Computed values

At the hybrid DFT (HSE06) level, C replacing B adjacent to a N vacancy in hexagonal BN (at the measured lattice, charge +1, spin 1/2, about C2v symmetry, nucleus: B with 2 N at 1.42 to 1.47 Å, 2.66 Å from the atom with the most spin, mean of 2 alike) (remark: in a test radical the isotropic part was over 25% off the all-electron value) shows an isotropic hyperfine parameter a for ¹¹B of 110 MHz and a b(¹¹B) (A∥ = a + 2b) of 8.35 MHz.